Calculated properties

tetragonal dimanganese nitride in P4/mmm, no. 123 | r2SCAN | net moment: 0.00 μB/atom
monoclinic Li₂ZnB₂O₅ in P2₁/c, no. 14 | HSE06 | net moment: 0.00 μB/atom